First-principles data

monoclinic Ga12TeSe5S4 (No. 10) was studied in r2SCAN meta-GGA (remark: doubtful: it includes the strain energy of another functional's geometry), where its formation energy referenced to the R-3m phases of Ga6Se3S2 and Ga6Te3S2 equals 3.115 meV/atom.

Within vdW-DF2, monoclinic Ga12Te3Se3S4 (No. 10) (remark: doubtful: it includes the strain energy of another functional's geometry) is found to have a formation energy referenced to the R-3m phases of Ga6Se3S2 and Ga6Te3S2 of 6.533 meV/atom.